Calculated properties

CH3I_ads on copper (111) by r2SCAN+rVV10//rev-vdW-DF2 (remark: the same calculation in rev-vdW-DF2 missed its lab check) => adsorption energy (negative if bound) -0.76 eV, formation energy (against CH4(g), HI(g) and H2(g)) -0.03 eV
tetramethylethylenediamine adsorbed on hydroxylated α-Al2O3(0001), with 15.3 bridging OH per nm², coverage 0.73 per nm², intact by rev-vdW-DF2//r2SCAN+rVV10 (remark: not checked against measurements) => adsorption energy (negative if bound) -1.09 eV